First-principles data

harmonic transition-state theory on rev-vdW-DF2 predicts that the reaction Ru(Cp)* → Ru(cyclo[CCHCHCHCH])* + H* on Ru(0001) (remark: this method missed its lab check on barriers) has a log₁₀ of the forward rate constant kf (s⁻¹) at 200 °C of 3.2, a log₁₀ of the forward rate constant kf (s⁻¹) at 300 °C of 4.7, a log₁₀ of the forward rate constant kf (s⁻¹) at 400 °C of 5.8 and a log10 of the reverse rate constant in s⁻¹ at 300 °C, per site at unit coverages of 3.1.

HSE06 on r²SCAN geometries gives an In atom (bonded to 5 O at 2.07 to 2.30 Å) in amorphous phase of InGaZnO4 (270 K/ps quench) (quenched sample no. 5, free of defects) (remark: such values missed their lab check, which had only other elements; a learned potential made the glass) a ¹¹⁵In nuclear quadrupole coupling constant (C_Q) of 194 MHz.

ωB97M-V//r²SCAN+rVV10 predicts that BuSH adsorbed on dried amorphous SiO2, with strained, exposed Si and 1.4 free OH per nm² (not dissociated, surface concentration 0.69E14 cm-2) (remark: the same calculation in r2SCAN+rVV10 missed its lab check; one small patch, and a learned potential made the glass; the surface is metastable, as it has a lower form) has an adsorption energy (negative if bound) of -1.14 eV.

PBEsol gives wurtzite AlN with B on 16.7% of the cation sites ((0001) film at +2% biaxial strain, one quasi-random Al40B8N48 cell) (remark: not checked against measurements) an a-axis lattice constant of 3.085 angstrom and a c-axis length of 4.786 angstrom.

rev-vdW-DF2 predicts that (CH3)3CN(ads) on Mo(321) (in-plane cell area 1.67 nm²) has a work function at a coverage of 2.4 per nm² of 3.55 eV, an average net Bader charge on each adsorbate at 2.4 nm^-2 of -0.96 e, a work function at a coverage of 3.0 per nm² of 3.45 eV, an average net Bader charge on each adsorbate at 3.0 nm^-2 of -0.94 e, a work function at a coverage of 3.6 per nm² of 3.39 eV and an average net Bader charge on each adsorbate at 3.6 nm^-2 of -0.91 e.

RPBE//r²SCAN+rVV10 gives the reaction C3H8(g) → CH(CH3)2* + H* (dissociative adsorption; CH(CH3)2 goes to the Ga adatom and H to the N rest atom) at an adatom and the nearest rest atom (bare Ga and bare N) on bare GaN(000-1)-2×2 surface with Ga adatoms (A = 1.05 nm² per surface cell) (remark: not checked against measurements) a reactant adsorption energy (negative if bound) of 0.19 eV and an E_rxn (product vs. separated reactants) of -1.93 eV.

LDA on r²SCAN+rVV10 geometries predicts that a vacuum-separated HfO2 (011) slab containing 8 cation planes and constructed from the non-centrosymmetric orthorhombic structure (space group Pca2_1) (polarization along c, per 37 Å² cell: 2 H2O on each side, 1 H⁺ removed from the positive side and added to the negative side) (remark: not checked against measurements; sensitive to the arrangement of H) has a vacuum level step across the film (positive-polarization side minus negative-polarization side) of 1.20 eV.

ωB97X-V gives the MoCl4 + SiH2Cl2 → Mo(SiHCl2)Cl3 + HCl silylation transition state in the gas phase (on the triplet surface) an interatomic distance R(H-Cl) of the incipient bond of 1.62 angstrom and a H–Cl Mayer bond order (forming bond) of 0.36.